We ran Buckingham (force field) on TiO₂-II (+2.4% uniaxial strain along [010]) and found that its energy relative to the unstrained cell is 3.884 meV/atom and its uniaxial stress, positive in tension is 5.183 GPa.

We ran DFT-r2SCAN on Cs2HgClBr3 (space group Immm) (-1% biaxial strain in the (100) plane) and found that its energy relative to the unstrained cell is 0.812 meV/atom and its mean in-plane stress, positive in tension is -0.343 GPa.

When Sr₄SiGeO₈ (space group F222, No. 22) (+0.75% shear strain between [100] and [001]) is calculated with DFT-PBEsol, the energy relative to the unstrained cell is 0.074 meV/atom and the shear stress is 0.206 GPa.

We ran DFT-r2SCAN on Pb₄SSe₂Te (space group P2/m, No. 10) (+0.8% biaxial strain in the (001) plane) and found that its energy relative to the unstrained cell is 0.834 meV/atom and its mean in-plane stress, positive in tension is 0.556 GPa.

We ran DFT-r2SCAN on Ga2BP3 (space group P3m1) (-2.4% uniaxial strain along [0001]) and found that its energy relative to the unstrained cell is 7.449 meV/atom and its uniaxial stress, positive in tension is -5.703 GPa.

When GeSiO₄ (space group Cmmm, No. 65) (+1% biaxial strain in the (001) plane) is calculated with PET-MAD-S 1.6 (machine-learned potential), the energy relative to the unstrained cell is 2.316 meV/atom and the mean in-plane stress, positive in tension is 4.234 GPa.

We ran WC on GaN (+2.4% uniaxial strain along [11-20]) and found that its energy relative to the unstrained cell is 5.507 meV/atom and its uniaxial stress, positive in tension is 6.303 GPa.

We ran r2SCAN+D3(BJ) on Sr₃Ca₃GeO₈ (space group C2/m, No. 12) (+3% biaxial strain in the (001) plane, other dimensions held) and found that its energy relative to the unstrained cell is 21.04 meV/atom and its mean in-plane stress, positive in tension is 6.806 GPa.

We ran DFT-PBEsol on Sc3Al2N5 (space group R-3m) (+2% biaxial strain in the (0001) plane) and found that its energy relative to the unstrained cell is 13.12 meV/atom and its mean in-plane stress, positive in tension is 10.14 GPa.

We ran DFT-PBEsol on Ca₃SeC₃ (space group P-6m2, No. 187) (-2.25% uniaxial strain along [0001]) and found that its energy relative to the unstrained cell is 4.253 meV/atom and its uniaxial stress, positive in tension is -2.861 GPa.

We ran OFR2 on A15 Nb3Ge (space group Pm-3n) (+3% uniaxial strain along [001]) (remark: doubtful) and found that its energy relative to the unstrained cell is 4.173 meV/atom.

We ran DFT (LDA) on MgHgSe2 (space group I-42d) (-1% uniaxial strain along [001]) and found that its energy relative to the unstrained cell is 0.187 meV/atom and its uniaxial stress, positive in tension is -0.208 GPa.